Calculated properties

Within LDA, AgCu7 (Fm-3m) is found to have a N(E) within ~0.2 eV of E_F of 0.321 states/eV per atom.

CuSiO3 (Pmma) was studied in PBEsol+D3(BJ) (remark: not the ground state), where its magnetization M equals 0.20 μ_B/atom.

La4Au3Li (Pmm2) was studied in HSE06, where its computed E_gap equals 0.00 eV.

Mg2Hg3ZnS6 (P3m1) was studied in r2SCAN, where its computed E_gap equals 0.94 eV.